Computed values

Compound & System & Functional & Remark & per-interface interlayer cohesive energy [meV Å⁻²] \\
\hline
4-layer WS₂ with AbA BcB CbC BcB stacking & sites lettered from the bottom, anions in capitals & rev-vdW-DF2 & not checked against measurements; this method probably binds layers somewhat too strongly & 22.73 \\